{"formula": "In vacancy decorated with 3 H atoms close to the a-Al2O3/bixbyite-In2O3(001) interface", "case": "in bixbyite In2O3, 3.7 Å from interface 1", "xc": "HSE06", "remark": "one site in one model; shallow levels aren't counted", "stable charge with the Fermi level at the VBM of bixbyite In2O3 [e]": 1, "stable charge with the Fermi level at the CBM of bixbyite In2O3 [e]": 0.00}